Simulation summary

Compound; Case; Method; Remark; IR intensity per cell summed over both in-plane directions [km/mol]
a-SiO2 surface at a coverage of 4.1 OH/nm²; "band of the Si-O stretch of OH bonded to Si (the lower in wavenumber of 2 such; one mode per cell) at the reacting site before the step O-SiHCl2* + H2O → O-SiHCl(OH)* + HCl (earlier: SiHCl3 binds at O-H and loses Cl as HCl), 1.5 nm² supercell"; GGA-PBEsol; "not checked against measurements; one small patch, and a learned potential made the glass; rough, from few k-points"; 420